Simulation summary

## HfCrAl4 in Pmma, neutral N interstitial, 24-atom cell
rev-vdW-DF2 results
mean density of states in a window of roughly ±0.4 eV centred on E_F: 0.531 states/eV per atom
spin polarization around the Fermi energy: -7.61 %
net magnetic moment of the simulation cell (spin only): 3.74 μB
largest on-site spin moment: 0.984 μB

## Nb2Mn3Al in No. 194
r2SCAN results
remark: doubtful: it includes the strain energy of another functional's geometry
formation energy per atom: -0.09 eV per atom